{"formula": "unsupported 6-cation-layer HfO2 (001) slab cleaved from the monoclinic P21/c phase", "case": "with 2 HCl taken up on each face per 26 Å² cell", "xc": "r²SCAN+rVV10", "remark": "not checked against measurements", "average Bader charge on the cations of cation plane 1, counting inwards from the surface (mean of the two sides) [e]": 2.62, "average Bader charge on the cations of cation plane 2, counting inwards from the surface (mean of the two sides) [e]": 2.65, "average Bader charge on the cations of cation plane 3, counting inwards from the surface (mean of the two sides) [e]": 2.65}
{"formula": "a free-standing (112) film of 8 cation layers cut from tetragonal (P42/nmc) Hf0.5Zr0.5O2", "case": "indexed on a 3.6 × 3.6 × 5.2 Å cell, Hf and Zr in alternate planes, at -1.5% biaxial strain, bare", "xc": "r²SCAN+rVV10", "remark": "not checked against measurements", "avg. cation Bader charge, cation layer no. 1 from higher-vacuum-level surface [e]": 2.61, "avg. cation Bader charge, cation layer no. 2 from higher-vacuum-level surface [e]": 2.64, "avg. cation Bader charge, cation layer no. 3 from higher-vacuum-level surface [e]": 2.69, "avg. cation Bader charge, cation layer no. 4 from higher-vacuum-level surface [e]": 2.67, "avg. cation Bader charge, cation layer no. 5 from higher-vacuum-level surface [e]": 2.68, "avg. cation Bader charge, cation layer no. 6 from higher-vacuum-level surface [e]": 2.68}
{"formula": "free-standing (101) slab of polar orthorhombic (Pca21) ZrO2 with 8 cation layers", "case": "polar axis c, 1×2 cell, with 3 × (F⁻ added on the positive face and O replaced by F on the negative face) per 74 Å² cell", "xc": "r²SCAN+rVV10", "remark": "not checked against measurements", "average net cation charge from Bader analysis in cation layer 1, counted from the face with positive bound charge [e]": 2.65, "average net cation charge from Bader analysis in cation layer 2, counted from the face with positive bound charge [e]": 2.68, "average net cation charge from Bader analysis in cation layer 3, counted from the face with positive bound charge [e]": 2.68, "average net cation charge from Bader analysis in cation layer 4, counted from the face with positive bound charge [e]": 2.68, "average net cation charge from Bader analysis in cation layer 5, counted from the face with positive bound charge [e]": 2.68, "average net cation charge from Bader analysis in cation layer 6, counted from the face with positive bound charge [e]": 2.67}